[r2SCAN meta-GGA] N4Ti4V [No. 87], neutral N-site vacancy (v_N), N-rich: ΔEf = 3.62 eV
[DD-r2SCANH with spin-orbit coupling] KNaTe [No. 62]: Eg^dir − Eg (DD-r2SCANH) = 0.00 eV
[r2SCAN+U] V4O7 [P-1], (120) surface, on: anion: energy of adsorption of CH3 at an anionic site = 0.38 eV
[r2SCAN+rVV10] In4Sb2Se9 [No. 11], (0 0 1) face: γ_surf = 0.35 J m-2
[r2SCAN meta-GGA] GaI3O9 [No. 173], (10-10) face: γ_surf = 0.45 J m-2
[r2SCAN meta-GGA] MnP-type GePd, (0 1 1) face: H2O adsorption energy ΔE_ads in the molecular state from r2SCAN = -0.26 eV
[r2SCAN meta-GGA] gudmundite (FeSSb): mass per unit volume = 7.05 g/cm³, ΔE vs. competing phases = 114 meV atom⁻¹, cohesive energy = 3.64 eV atom⁻¹ [experimental value: density 6.72 g/cm³ (gudmundite, mineral, specific gravity)]
[the study of a defect (r2SCAN, against HSE06's band edges)] Ag2GeO3 [P212121], interstitial Cl: defect formation enthalpy at mid-gap EF under the growth conditions most favourable to the defect = 2.11 eV
[r2SCAN meta-GGA] Y2Pd5Zn5 [Pmmm], (001) surface: γ_surf = 1.33 J m-2
[r2SCAN+rVV10] BaBi3Sr [No. 52]: bulk elastic modulus = 35 GPa
[derived from a search for surface states (r2SCAN+rVV10)] HoAgTe2 [P-421m] (remark: 4f levels left out): fraction of the bulk semilocal band gap retained at the surface = 100 %
[r2SCAN meta-GGA] AlTc2 [No. 139], (1 0 5) face: γ_surf = 2.97 J m-2
[r2SCAN meta-GGA] YCuTe2 [P3m1], neutral Cu vacancy: change in total cell magnetization due to one vacancy = 0.00 Bohr magnetons
[r2SCAN meta-GGA] Dy2Ni3Si5 [No. 72], (0 2 1) face, spin-restricted: WF = 4.26 eV
[r2SCAN meta-GGA] Al7Mg2 [No. 12]: mass per unit volume = 2.56 g/cm³, ΔE vs. competing phases = 29 meV atom⁻¹, cohesive energy = 3.16 eV atom⁻¹, density of states at the Fermi energy = 0.36 per eV per atom
[r2SCAN meta-GGA] Ta5W3 [P4/mmm]: mass per unit volume = 17.68 g/cm³, ΔE vs. competing phases = 2 meV atom⁻¹, cohesive energy = 8.01 eV atom⁻¹, density of states at the Fermi energy = 0.86 per eV per atom